First-principles data

According to r2SCAN+rVV10//rev-vdW-DF2, the reaction Ir(MeCp)(chd)* → Ir(chd)* + (MeCp)* on Ir(211) (chd: 1,3-cyclohexadiene) (remark: the same calculation in rev-vdW-DF2 missed its lab check) has an activation barrier from the adsorbed reactant of 0.87 eV and an energy of the transition state relative to the gas-phase reactant of -4.71 eV.